First-principles data

When a cluster of 6 Sb atoms on the clean β-Si3N4(0001) surface (lowest heaped or upright form) is calculated with r2SCAN+rVV10 (remark: the surface is metastable, as it has a lower form), the shortest Sb-Sb distance within the cluster is 2.73 Å, the shortest distance to a surface N atom is 2.07 Å, the net Bader charge on the cluster is 2.08 e, the net Hirshfeld spin moment on the cluster is 0.0 μB and the adhesion energy against the free cluster frozen in this shape (positive if bound) is 13.61 eV.
We ran PBE0-D3(BJ)/SMD//B3LYP-D4 on the aqueous cleavage of the Si-Ge bond of Si(OH)2-Ge on an edge of a ten-atom cage cut from silicon and capped with H, as on a (100) face, with Si elsewhere (a cluster model of SiGe) by F⁻ (3 further explicit waters, etchant at 1 mol/L, associative path) (remark: this method missed its lab check) and found that its Gibbs energy of the product complex relative to the separated reactants (25 °C) is -31.8 kJ/mol.
When In on Si's site next to Se on Si's site in diamond cubic Si (Fd-3m) (net spin 0 μB at charge +1 and 1 μB at charge 0) is calculated with DD-r2SCAN, the transition level above valence band (+1/0) is 0.88 eV and the transition level below conduction band (+1/0) is 0.27 eV.
When one triplet O2 molecule in amorphous Ga2O3 network (at one cell's bottleneck, centred 2 Å from the nearest atom of the undisturbed glass, closest contact O to Ga 2.14 Å) is calculated with r2SCAN+rVV10 (remark: not checked against measurements; a learned potential made the glass; bonds of the glass change; the search can miss sites where the gas takes an electron or reacts; the gas only turns or shifts at the saddle; a lower path may be missing), the barrier to permeation (highest point of the easiest path through the glass, relative to the free gas) is 3.63 eV, the barrier to diffusion (highest point of the easiest path through the glass, relative to the lowest site) is 3.06 eV and the zero-point correction to the barrier to permeation is 0.06 eV.
We ran DFT (r2SCAN) on an H atom (neighbours Zn at 1.86 Å (which has 3 O), In at 2.02 Å (5 O), In at 2.02 Å (2 O); nearest O at 2.70 and 2.71 Å) at an O vacancy holding one H (charge 0; as H on metal; the missing O was bonded to 2 In and 2 Zn; nearest metals In at 1.6 Å, In at 2.1 Å, Zn at 2.3 Å, Zn at 3.1 Å and Zn at 3.5 Å) in amorphous In-Ga-Zn-O (In:Ga:Zn = 5:1:6) (remark: not checked against measurements; a learned potential made the glass; it may ionize in a larger cell; this form is never the stable one in HSE06) and found that its isotropic ¹H hyperfine coupling is 135 MHz, its principal ¹H hyperfine value (smallest in size) is 131 MHz, its principal ¹H hyperfine value (middle in size) is 133 MHz and its principal ¹H hyperfine value (largest in size) is 142 MHz.
We ran rev-vdW-DF2//r2SCAN+rVV10 on CF2 on the GaN(0001) surface with three Cl atoms per four top-layer Ga (coverage 0.95 per nm², intact) (remark: not checked against measurements; the slab has an unscreened polarization field; a bond of the surface opens) and found that its adsorption energy (negative if bound) is -0.75 eV.
We ran r2SCAN+rVV10//rev-vdW-DF2 on solid La(C9H15O2)3(bipy) (C9H15O2 has SMILES CC(C)C(=O)C=C([O-])C(C)C) (molecular crystal, space group P-1, 4 formula units per primitive cell, hypothetical packing copied from the Er analogue) (remark: the same calculation in rev-vdW-DF2 missed its lab check on differences between like compounds) and found that its static sublimation energy (no vibrations) is 205.9 kJ/mol and its sublimation enthalpy at 298 K (estimated as the static energy minus 2RT) is 200.9 kJ/mol.
When the band of the antisymmetric C-H stretch of CH3 bonded to C (2 modes per cell) at the reacting site after the step O-H* + (O)2Hf(NEtMe)2* → (O)3Hf(NEtMe)* + HNEtMe (earlier: Hf(NEtMe)4 binds at O-H and loses NEtMe as HNEtMe, then the grafted group loses NEtMe as HNEtMe to another O-H) on amorphous SiO2 with 4.1 OH per nm² (1.5 nm² cell) is calculated with r2SCAN+rVV10 (remark: such values missed their lab check in r2SCAN+rVV10; one small patch, and a learned potential made the glass; the product may have lower forms), the harmonic wavenumber (intensity-weighted mean) is 3105 cm-1, the anharmonic wavenumber (Morse estimate) is 2977 cm-1 and the harmonic wavenumber with D in place of H is 2300 cm-1.
We ran r2SCAN ΔSCF on r2SCAN+rVV10 geometries on a C atom (bonded to 3 H and C; one of 2 alike) of intact adsorbed Ru(EtCp)2 on clean, distorted cubic TaN(100) surface (coverage 0.65 per nm²) (remark: not checked against measurements; the thin slab distorts; the surface is metastable, as it has a lower form; a lower magnetic state wasn't used; partly dissociated, with a bond stretched by over 18%; the slab is probably too thin, so it may be 0.4 eV off; a bond of the surface opens; the hole is probably overscreened in this small cell; a charge-transfer final state, so the main line may lie higher) and found that its core-level C 1s binding-energy shift (relative to C bonded to 3 H and C in gaseous Ru(EtCp)2, after adding the adsorbate-free surface's work function) is -1.03 eV and its final-state (screening) part of the C 1s shift (relative to C bonded to 3 H and C in gaseous Ru(EtCp)2, after adding the adsorbate-free surface's work function) is -1.34 eV.
We ran HISS + transition-state theory with r2SCAN prefactors on H_i defect in amorphous In-Ga-Zn oxide, cation ratio In:Ga:Zn = 1:3:6 (154-atom sample no. 2) (remark: a learned potential made the glass; the activation energy is too high, to judge by measurements) and found that its log10 of the defect's diffusivity in cm²/s (charge +1, at 100 °C) is -17.8, its log10 of the defect's diffusivity in cm²/s (charge +1, at 200 °C) is -14.1 and its log10 of the defect's diffusivity in cm²/s (charge +1, at 300 °C) is -11.7.
When the aqueous-phase deprotonation step [ScF3(H2O)3] → [ScF3(OH)(H2O)2]⁻ + H⁺ is calculated with r2SCAN-D4/SMD//B3LYP-D4 with 12 explicit outer waters (remark: the same calculation in ωB97M-V/SMD missed its lab check; the method's mean absolute error on like measurements is 2.6 log units), the pKa at 25 °C is 5.2.
When AlH2I on Al-terminated Ni2Al3(10-11) is calculated with RPBE//rev-vdW-DF2 (remark: the same calculation in rev-vdW-DF2 missed its lab check on binding energies), the harmonic free energy of adsorption at 10 Pa (200 °C) is -0.64 eV, the harmonic free energy of adsorption at 10 Pa (300 °C) is -0.38 eV and the harmonic free energy of adsorption at 10 Pa (400 °C) is -0.12 eV.